First-principles data

We ran r2SCAN+rVV10 on the band of the rock of NH2 bonded to Si (the 3rd highest in wavenumber of 3 such; one mode per cell) at the reacting site after the step N-H* + Hf(NEtMe)4 → N-Hf(NEtMe)3* + HNEtMe on β-Si3N4(0001) with surface densities of 6.0 nm⁻² for NH2 and 6.0 nm⁻² for NH (lateral cell size 1.5 nm²) (remark: not checked against measurements; the product may have lower forms) and found that its surface-normal component of the infrared intensity per cell is 0.3 km/mol.